Q: What does r2SCAN give for Al4MgLa5 [P4/mmm, tetragonal]?
A: The incompressibility K is 45.9 GPa.

Q: What does r2SCAN give for Cu5HfSc4 [P4/mmm, tetragonal]?
A: The incompressibility K is 102 GPa.

Q: What does r2SCAN+rVV10 give for C8H16Ba2O14 [P-1, triclinic]?
A: The incompressibility K is 29.7 GPa.

Task: estimate the r2SCAN result for NbLaAsO [P4/nmm, tetragonal].
Answer: incompressibility K 94.2 GPa